DFT results

a-InGaZnO<sub>4</sub> (cooling rate 270 K/ps), O atom (bonded to 1 In, 1 Ga and 1 Zn at 1.81 to 2.14 Å), melt-quench model no. 6, without defects / LAK on r2SCAN geometries (remark: such values missed their lab check; a learned potential made the glass) / ¹⁷O C_Q: -3.78 MHz